| crystal | space group | system | method | remark | result |
|---|---|---|---|---|---|
| Si (silicon) | No. 227 | sulfur interstitial at the extrinsic Frank partial, Burgers vector 1/3⟨111⟩, line along ⟨110⟩, fault plane (111), core structure: 5/7 ring, with every atom fourfold, one defect per 15.4 Å of line | r2SCAN meta-GGA | this method missed its lab check | binding energy to the dislocation (positive if they attract, charge 0) 2.22 eV |
| Ru (ruthenium) | No. 194 | Sc substituting for Ru at an ⟨a⟩-type edge dislocation on the prismatic plane, 1/3⟨11-20⟩(11̄00) slip system, line direction ξ = [0001], 1 defect per 8.5 Å of line length | RPBE on PBEsol geometries | the same calculation in r2SCAN missed its lab check in other metals | binding energy to the dislocation (positive if they attract) 2.20 eV |
| GaN (gallium nitride) | No. 186 | Al replacing Ga at an edge-type threading dislocation with an a-type Burgers vector, Burgers vector 1/3⟨11-20⟩, line along [0001], glide plane (1-100), core structure: 5/7 ring, one defect per 10.4 Å of line | r2SCAN meta-GGA | this method missed its lab check in Si | binding energy to the dislocation (positive if they attract, Fermi level 1.14 eV above the valence band) 0.18 eV; binding energy to the dislocation (positive if they attract, Fermi level 1.99 eV above the valence band) 0.18 eV |
| Cu (copper) | No. 225 | platinum replacing copper at the 60-degree (1/2)⟨110⟩ dislocation, 1/2⟨110⟩(111) slip system, dislocation line along ⟨110⟩, one defect every 7.6 Å along the dislocation | r2SCAN on PBEsol geometries | this method missed its lab check | binding energy to the dislocation (positive if they attract) 0.15 eV |
| GaAs (gallium arsenide) | No. 216 | Cr_Ga substitutional defect at a 90° Shockley partial with As core, Burgers vector 1/6⟨112⟩, line along ⟨110⟩, glide plane (111), core structure: glide set, with the double-period reconstruction, one defect per 16.0 Å of line | r2SCAN meta-GGA | this method missed its lab check in Si; includes the potential of a charged line, which depends on the cell | binding energy to the dislocation (positive if they attract, Fermi level 0.2 eV above the valence band) 0.80 eV; binding energy to the dislocation (positive if they attract, Fermi level 0.82 eV above the valence band) 1.40 eV |
| SiC (silicon carbide) | No. 186 | Sn_Si at the Si core of the basal-plane 90° Shockley partial dislocation, 4H polytype, Burgers vector 1/3⟨1-100⟩, line along ⟨11-20⟩, glide plane (0001), core structure: glide set, with the double-period reconstruction, one defect per 12.3 Å of line | HSE06 on r2SCAN geometries | the same calculation in r2SCAN missed its lab check in Si | binding energy to the dislocation (positive if they attract, Fermi level 0.6 eV above the valence band) 0.92 eV; binding energy to the dislocation (positive if they attract, Fermi level 2.91 eV above the valence band) 0.92 eV |
| Mo (molybdenum) | No. 229 | Zn solute substituting for Mo at the edge dislocation with Burgers vector 1/2⟨111⟩, 1/2⟨111⟩(110) slip system, dislocation line along ⟨112⟩, one defect every 7.7 Å along the dislocation | r2SCAN on PBEsol geometries | this method missed its lab check in other metals | binding energy to the dislocation (positive if they attract) 0.85 eV |
| W | Im-3m | interstitial B at the 1/2⟨111⟩ 71° mixed dislocation, Burgers vector 1/2⟨111⟩, line along ⟨111⟩, glide plane (110), one defect per 8.2 Å of line | DFT (PBEsol) | the same calculation in r2SCAN missed its lab check | binding energy to the dislocation (positive if they attract) 2.90 eV |
| Ti (titanium) | No. 194 | Os substituting for Ti at an ⟨a⟩-type edge dislocation on the prismatic plane, 1/3⟨11-20⟩(11̄00) slip system, line direction ξ = [0001], 1 defect per 9.2 Å of line length | RPBE on PBEsol geometries | the same calculation in r2SCAN missed its lab check in other metals | binding energy to the dislocation (positive if they attract) 1.05 eV |
| Ge | Fd-3m | Sn on Ge's site at the 90° Shockley partial, Burgers vector 1/6⟨112⟩, line along ⟨110⟩, glide plane (111), core structure: glide set, with the single-period reconstruction, one defect per 16.1 Å of line | r2SCAN meta-GGA | this method missed its lab check in Si | binding energy to the dislocation (positive if they attract, charge 0) 0.35 eV |